Compound, Space group, Theory, Result
orthorhombic Bi3SbS6, "Pmc21, #26", r²SCAN+rVV10, bulk modulus 35 GPa
tetragonal Co5Ga, "P4/mmm, #123", r²SCAN, formation energy -0.03 eV per atom